Computed values

PtFe2Pd (P4/mmm) / mBEEF / volume per atom: 13.5 A^3/atom
Ca2FeAgO6 (R-3) / r2SCAN meta-GGA / E_f: -1.75 eV/atom
CaYB4 (P6/mmm) / DFT (PBEsol) / volume per atom: 11.9 A^3/atom
Pt (I4/mmm) / HSE06 hybrid DFT / electronic density of states near the Fermi level (within about 0.2 eV): 0.790 states/eV per atom / average Fermi velocity: 9.342 10⁵ m/s
KBO2 (I-42d) / rSCAN / reciprocal of the direction-averaged inverse hole effective mass: 1.490 m_e
Ti3C (R-3c), at the lattice parameters of Ti3O / MACE-MPA-0 (machine-learned potential) (remark: without LO-TO splitting) / maximum zone-center phonon frequency (no LO-TO splitting): 584 cm-1
MgSnPAs (I212121) / DFT (PBEsol) / electron effective mass m*: 0.09 m_e
MgCuAl (Cmcm) / DFT (PBEsol) / bulk resistivity at room temperature: 7.6 μΩ cm
Sr3PdAl3Ge2 (P-62m), on the lattice of Ca3PdAl3Ge2 / DFT (PBEsol) / bulk resistivity at room temperature: 41.3 μΩ cm
Mg2NbZn3 (P4/mmm) / HSE06 hybrid DFT / E_f: -0.04 eV/atom
LuInF4 (C2/c) / PET-MAD-S 1.6 (machine-learned potential) / lowest zone-center optical phonon frequency (negative if imaginary): 28.32 cm-1
KGaH4 (F-43m) / r2SCAN meta-GGA / volumetric mass density: 1.925 g/cc / mean nearest-neighbour distance: 1.820 Å / lattice parameter a: 7.302 Å / average distance from the K site to its 12 nearest neighbors: 3.028 Å
CuGa3Bi2Se2 (P-4m2) / DFT-LDA (remark: without LO-TO splitting) / maximum zone-center phonon frequency (no LO-TO splitting): 225 cm-1
HfVW2 (Cmmm), at the lattice parameters of NbVW2 / r2SCAN meta-GGA / bulk resistivity at room temperature: 17.1 μΩ cm
TiCu2Ga (P4/mmm) / r2SCAN+rVV10 / volume per atom: 13.5 A^3/atom
GeTe2 (P21/c) / r2SCAN+rVV10 / calculated smallest valence-to-conduction band gap at the same k-point: 0.511 eV